DFT results

According to r2SCAN+rVV10, an isolated Zn adatom at the A step of stepped Co(0001) (square microfacet) (remark: this method missed its lab check on barriers) has a hopping barrier on the upper terrace of 0.030 eV, a hopping barrier along the step's foot of 0.155 eV, a barrier for descending the step by a hop, from its upper edge of 0.502 eV, a Ehrlich-Schwoebel barrier by a hop (descent saddle less terrace saddle) of 0.420 eV, a barrier for descending the step by exchange, from its upper edge of 0.523 eV and a Ehrlich-Schwoebel barrier by exchange (descent saddle less terrace saddle) of 0.441 eV.

According to PBEsol, the band of the O-H stretch of OH bonded to Al (one mode per cell) at the reacting site after the step O-H* + HfCl4 → O-HfCl3* + HCl on hydroxylated (1-102) face of α-Al2O3 with 4.1 singly coordinated and 4.1 multiply coordinated OH groups per nm² (simulation cell of 1.2 nm²) (remark: the product may have lower forms) has a mean length of the stretching bonds of 0.969 Å.